Computed values

Crystal	Space group	System	Method	Remark	Result
KNdAg6Sc3NbO12	P312	(11-20) surface	r²SCAN	4f levels left out	ionization potential 5.3 eV
CuFeSc2O5	P-6m2	-	r2SCAN+U	-	magnetization allowing for noncollinear spins 0.00 T; net magnetisation per magnetic atom with non-collinear spins allowed 0.00 Bohr magnetons
beta-LiGaO2	-	-	r2SCANh	-	ΔE_f -2.2 eV per atom
HfTaFe4Sn2	P4/mmm	-	r²SCAN	-	bulk modulus 143 GPa
Zn3Sb2P4	P2_1/c	spin-unpolarized	r2SCAN+rVV10	-	ρ_calc 4.57 g/cm³; cohesion energy 2.93 eV per atom
NaCa6Ni3O12	R32	-	r²SCAN	-	shear modulus 71 GPa; Young's modulus 181 GPa
MoMn3C	P-4m2	-	r²SCAN	-	largest site-resolved magnetic moment 2.35 Bohr magnetons; net magnetization 0.00 T; absolute DOS spin polarization at E_F 0.00 %
Ca3La2N4	C2/m	-	PET-OMat, harmonic, on a structure that the potential relaxed and DFT didn't	-	MLIP-predicted lowest ω_opt(Γ) (< 0 if imaginary) 87 1/cm; MLIP highest zone-center phonon frequency without the non-analytical correction 494 1/cm; lowest phonon frequency at cell-doubling wavevectors from a machine-learning potential (negative if imaginary) 46 1/cm; most negative phonon frequency (MLIP, 0 if no imaginary modes) 0 1/cm; maximum phonon frequency (machine-learning potential) 547 1/cm; first moment of the normalised phonon DOS from a machine-learned potential 237 1/cm
LiCuMgCrO4	P2/m	-	r2SCAN+U	-	spin-spiral stabilization energy relative to the most stable collinear configuration 0.0 meV per magnetic atom; magnitude of the spin-spiral wave vector q 0 ° per nm; angular deviation δθ from collinearity for the nearest twisted spin pair in the magnetic spiral 0.00 degrees; fractional lowering of the spin-twist energy by competing exchange 60 %
TeO3	Fd-3m	-	r²SCAN	-	magnetic moment per atom 0.0 μB/atom
WMnB	Pnma	-	r²SCAN	-	ΔE_f -0.4 eV per atom
Ta6NbBi	Pmm2	-	r²SCAN	with spin-orbit coupling	formation energy with respect to competing phases 72 meV per atom
K2CuCl4	P4_2/mnm	-	r2SCAN+U	-	magnetic moment per atom 0.0 μB/atom
K3Mg2Mn4Zn6P9	C2/m	-	r²SCAN	-	ρ_calc 3.55 g/cm³; formation energy with respect to competing phases 84 meV per atom; cohesion energy 2.91 eV per atom
Mg3O2(TeO3)	Pmn2_1	-	r2SCAN+rVV10	-	calculated bandgap 2.6 eV
Zn3TeSe2O4	P21	-	r2SCAN+rVV10	-	ρ_calc 5.05 g/cm³; formation energy with respect to competing phases 121 meV per atom; cohesion energy 3.50 eV per atom
AuSn5Ge	Pm	-	r²SCAN	-	ΔE_f 0.0 eV per atom
Si2B11P	Cm	-	r²SCAN	-	magnetic moment per atom 0.0 μB/atom
LiBe3AlC2H2	P63mc	-	HSE	-	calculated E_g^dir 3.43 eV
Hg2TeI2	I-42d	(312) surface	r2SCAN+rVV10	-	E_surf 0.1 J/m^2
Ti13Ga3B20	P-6m2	(0001) surface	r²SCAN	-	E_surf 2.3 J/m^2
MoBe4C3	P6_3/mmc	-	r²SCAN	-	magnetic moment per atom 0.0 μB/atom
Hf4S5	Pmn2_1	spin-unpolarized	r2SCAN+rVV10	-	ΔE_f -1.7 eV per atom
Bi2SnO6	P312	compare: mixture	DFT-LDA	-	V_LDA 13.96 Å³/atom; LDA formation energy -1.477 eV per atom